Simulation summary

amorphous SiO2 surface bearing 4.1 OH groups per nm², reaction [C6H4N3]* + HfCl4 → Cl* + [C6H4N3]HfCl3 at a full inhibitor layer of benzotriazole (bound by benzotriazole + OH* → C6H4N3* + H2O; 2.1 per nm²), less one molecule per cell,, 1.45 nm² supercell, gas pressure 10 Pa
functional: transition-state theory on r²SCAN+rVV10
remark: not checked against measurements; an unconfirmed saddle; one patch of a glass that a learned potential made; the reference layer relaxed to a lower form; the slab has a lower form; with estimated vibrations
log10 of the net rate per site in s⁻¹ at 150 °C, ignoring competing reactions: -7.6
log10 of the net rate per site in s⁻¹ at 250 °C, ignoring competing reactions: -3.7
log10 of the net rate per site in s⁻¹ at 350 °C, ignoring competing reactions: -2.4